Simulation summary

formula  symmetry  case  theory  computed smallest valence-to-conduction band gap at the same k-point [eV]  observed
Sr2LaNbO6  I4/m  -  HSE06  4.755  -
tetragonal zirconium dioxide  -  -  LDA  4.015  ZrO2 (tetragonal, P42/nmc): smallest direct gap = 5.87 eV (film, nanostructure, 5 nm layers in Al2O3 nanolaminate, Al2O3 absorption subtracted, optical transmission and reflection)
cubic rubidium hexaiodotellurate  Fm-3m  with the lattice vectors of Cs<sub>2</sub>TeI<sub>6</sub>  MS2  1.800  -
trigonal Sn<sub>2</sub>S<sub>3</sub>Se  P3m1  -  HSE06@PBE  1.648  -
HfZrSnSiO8  Pmmm  +4.5% shear strain between [010] and [100]  HSE06@PBE  3.639  -
monoclinic SbOBr<sub>3</sub>  C2/m  -  r2SCAN  0.308  -
cubic Sr<sub>2</sub>FeI<sub>6</sub>  Fm-3m  -  LDA  0.449  -
rhombohedral strontium nitride chloride  R-3m  ε<sub>biax</sub> = -1% in the (0001) plane  PBE  1.834  -
GeSiC2  P3m1  on the lattice of SnSiC2  HSE06@PBE  3.705  -
Cd2SeTe  P3m1  -  HSE06  0.700  -
tetragonal SiGe  I-4m2  ε<sub>biax</sub> = -1.6% in the (001) plane  HSE06@PBE  1.201  -
MgCdS2  R-3m  -  PBE+D4  1.583  -
tetragonal KLaHf<sub>2</sub>O<sub>6</sub>  P4/mmm  -  LDA  3.535  -
trigonal In<sub>4</sub>Se<sub>3</sub>S  P3m1  -  HSE06  1.174  -
rock salt lithium chloride  -  -  PBE  6.261  band gap = 9.4 eV (NaCl structure)
trigonal InAlN<sub>2</sub>  P3m1  -  HSE06  1.730  Al0.5In0.5N (alloy, wurtzite, P63mc): optical gap = 2.56 eV (film, sputtered on sapphire, degenerate n-type 10^20-10^21 cm-3, Burstein-Moss shifted)